DFT results

Task: estimate the PBEsol (partly with r²SCAN force constants) + T-matrix and Boltzmann transport result for C-site Cr in 4H-SiC (4H structure, Cr relaxed from the quasi-cubic C site to an interstitial-like position next to the vacancy, defect charge +1, 3 unpaired spins, no electron-phonon scattering, defect density 1e20 cm^-3, orientationally averaged) (remark: the same calculation in r2SCAN missed its lab check on dopants that give free carriers; the defect's scattering is probably a little low; leaves out scattering by the defect's spin or reorientation; from a small supercell, whose images affect the defect strongly).
Answer: lattice thermal conductivity κ_L at 300 K for a boundary mean free path of 20 nm 21.1 W/(m·K), lattice thermal conductivity κ_L at 300 K for a boundary mean free path of 100 nm 39.2 W/(m·K) and lattice thermal conductivity κ_L at 300 K for a boundary mean free path of 1000 nm 62.2 W/(m·K)